| compound | case | theory | remark | transition-state energy relative to the gas-phase reactant [eV] |
|---|---|---|---|---|
| the reaction HCOOH* → CHOH* + O* on Mo(321) precovered with 3.0 (CH3)3CN per nm² | 1.67 nm² cell | r2SCAN+rVV10//rev-vdW-DF2 | the same calculation in rev-vdW-DF2 missed its lab check on clean surfaces' barriers; the layer has a lower arrangement that the search missed; counts from the reactant's rearranged layer; the search may have missed a lower arrangement of the layer; any barrier to entering the layer is left out | -1.36 |
| HCHO* → CH2* + O* on Ru(0001) already carrying 2.9 × 10¹⁴ PF3/cm² | periodic surface cell of 1.02 square nanometres | optB88-vdW//rev-vdW-DF2 | the same calculation in rev-vdW-DF2 missed its lab check on clean surfaces' barriers; any barrier to entering the layer is left out | -0.55 |